LiScTe2 (No. 156) by G0W0 from r2SCAN (with r2SCAN's spin-orbit coupling added) → theoretical least direct gap by G0W0 with spin-orbit coupling 2.36 eV, theoretical excess of the least direct gap over the band gap by G0W0 with spin-orbit coupling 0.60 eV
Li2ZnGeS4 (Pmn21) by G0W0 from r2SCAN (with r2SCAN's spin-orbit coupling added) → theoretical least direct gap by G0W0 with spin-orbit coupling 4.08 eV, theoretical excess of the least direct gap over the band gap by G0W0 with spin-orbit coupling 0.00 eV
K4HgAs2 (No. 166) by G0W0 from r2SCAN (with r2SCAN's spin-orbit coupling added) → theoretical least direct gap by G0W0 with spin-orbit coupling 1.87 eV, theoretical excess of the least direct gap over the band gap by G0W0 with spin-orbit coupling 0.00 eV
SrSnGeSe4 (Ama2) by G0W0 from r2SCAN (with r2SCAN's spin-orbit coupling added) → theoretical least direct gap by G0W0 with spin-orbit coupling 2.26 eV, theoretical excess of the least direct gap over the band gap by G0W0 with spin-orbit coupling 0.12 eV
LiPH2 (No. 44) by G0W0 from r2SCAN (without spin-orbit coupling, for such light atoms) → theoretical least direct gap by G0W0 with spin-orbit coupling 4.96 eV, theoretical excess of the least direct gap over the band gap by G0W0 with spin-orbit coupling 0.36 eV
Mg3InAs3 (No. 20) by G0W0 from r2SCAN (with r2SCAN's spin-orbit coupling added) → theoretical least direct gap by G0W0 with spin-orbit coupling 1.47 eV, theoretical excess of the least direct gap over the band gap by G0W0 with spin-orbit coupling 0.00 eV
hexagonal Na3Sb (P63/mmc) by G0W0 from r2SCAN (with r2SCAN's spin-orbit coupling added) → theoretical least direct gap by G0W0 with spin-orbit coupling 1.33 eV, theoretical excess of the least direct gap over the band gap by G0W0 with spin-orbit coupling 0.00 eV
Cs2SeI6 (No. 225) by G0W0 from r2SCAN (with r2SCAN's spin-orbit coupling added) → theoretical least direct gap by G0W0 with spin-orbit coupling 1.92 eV, theoretical excess of the least direct gap over the band gap by G0W0 with spin-orbit coupling 0.35 eV
Li4Sc2Si2O9 (No. 1) by G0W0 from r2SCAN → theoretical least direct gap by G0W0 with spin-orbit coupling 7.68 eV, theoretical excess of the least direct gap over the band gap by G0W0 with spin-orbit coupling 0.06 eV
LiSbP2Se6 (No. 14) by G0W0 from r2SCAN (with r2SCAN's spin-orbit coupling added) → theoretical least direct gap by G0W0 with spin-orbit coupling 2.42 eV, theoretical excess of the least direct gap over the band gap by G0W0 with spin-orbit coupling 0.03 eV
ordered Cs0.6Rb0.2K0.2I (No. 160) by G0W0 from r2SCAN (with r2SCAN's spin-orbit coupling added) → theoretical least direct gap by G0W0 with spin-orbit coupling 5.91 eV, theoretical excess of the least direct gap over the band gap by G0W0 with spin-orbit coupling 0.00 eV
CaHBr (No. 129) by G0W0 from r2SCAN (with r2SCAN's spin-orbit coupling added) → theoretical least direct gap by G0W0 with spin-orbit coupling 6.71 eV, theoretical excess of the least direct gap over the band gap by G0W0 with spin-orbit coupling 0.13 eV
PoTe2O6 (No. 14) by G0W0 from r2SCAN (with r2SCAN's spin-orbit coupling added) → theoretical least direct gap by G0W0 with spin-orbit coupling 2.64 eV, theoretical excess of the least direct gap over the band gap by G0W0 with spin-orbit coupling 0.02 eV
Tl3PO4 (No. 173) by G0W0 from r2SCAN (with r2SCAN's spin-orbit coupling added) → theoretical least direct gap by G0W0 with spin-orbit coupling 4.30 eV, theoretical excess of the least direct gap over the band gap by G0W0 with spin-orbit coupling 0.34 eV
LiInBr4 (No. 82) by G0W0 from r2SCAN (with r2SCAN's spin-orbit coupling added) → theoretical least direct gap by G0W0 with spin-orbit coupling 5.32 eV, theoretical excess of the least direct gap over the band gap by G0W0 with spin-orbit coupling 0.00 eV
BaTe2 (I4/mcm) by G0W0 from r2SCAN (with r2SCAN's spin-orbit coupling added) → theoretical least direct gap by G0W0 with spin-orbit coupling 2.27 eV, theoretical excess of the least direct gap over the band gap by G0W0 with spin-orbit coupling 0.76 eV
CsBeH3 (No. 59) by G0W0 from r2SCAN (with r2SCAN's spin-orbit coupling added) → theoretical least direct gap by G0W0 with spin-orbit coupling 6.04 eV, theoretical excess of the least direct gap over the band gap by G0W0 with spin-orbit coupling 0.08 eV
ordered Cs0.5Li0.5NH2 (No. 180) by G0W0 from r2SCAN (with r2SCAN's spin-orbit coupling added) → theoretical least direct gap by G0W0 with spin-orbit coupling 5.27 eV, theoretical excess of the least direct gap over the band gap by G0W0 with spin-orbit coupling 0.05 eV
ordered Cs0.5Na0.5SbSe2 (No. 13) by G0W0 from r2SCAN (with r2SCAN's spin-orbit coupling added) → theoretical least direct gap by G0W0 with spin-orbit coupling 2.16 eV, theoretical excess of the least direct gap over the band gap by G0W0 with spin-orbit coupling 0.03 eV
Ca2LuAsO6 (R-3) by G0W0 from r2SCAN (with r2SCAN's spin-orbit coupling added) → theoretical least direct gap by G0W0 with spin-orbit coupling 6.68 eV, theoretical excess of the least direct gap over the band gap by G0W0 with spin-orbit coupling 0.29 eV
ordered Si3I0.5Br0.5 (No. 10) by G0W0 from r2SCAN (with r2SCAN's spin-orbit coupling added) → theoretical least direct gap by G0W0 with spin-orbit coupling 1.57 eV, theoretical excess of the least direct gap over the band gap by G0W0 with spin-orbit coupling 0.00 eV
ZnMoTeO6 (No. 18) by G0W0 from r2SCAN (with r2SCAN's spin-orbit coupling added) → theoretical least direct gap by G0W0 with spin-orbit coupling 4.91 eV, theoretical excess of the least direct gap over the band gap by G0W0 with spin-orbit coupling 0.10 eV
LiPbBiF8 (No. 82) by G0W0 from r2SCAN (with r2SCAN's spin-orbit coupling added) → theoretical least direct gap by G0W0 with spin-orbit coupling 5.37 eV, theoretical excess of the least direct gap over the band gap by G0W0 with spin-orbit coupling 0.00 eV
CsRbBr5Cl (Pmn21) by G0W0 from r2SCAN (with r2SCAN's spin-orbit coupling added) → theoretical least direct gap by G0W0 with spin-orbit coupling 4.60 eV, theoretical excess of the least direct gap over the band gap by G0W0 with spin-orbit coupling 0.06 eV